rhombohedral Ga$_5$AlP$_3$Sb$_3$ [R3] by GGA-PBE -> calculated bandgap 0.00 eV
monoclinic ordered WSe$_{1.5}$S$_{0.5}$ [Cm], (001)-plane biaxial strain: +2.4% by optB88-vdW -> calculated bandgap 0.69 eV
AuCu3-type ThSn$_3$ by optB86b-vdW -> calculated bandgap 0.00 eV [experiment: band gap 0 eV (L1_2, a metal, no gap)]
trigonal CdZn$_5$S$_6$ [P3m1] by GGA-PBE -> calculated bandgap 1.50 eV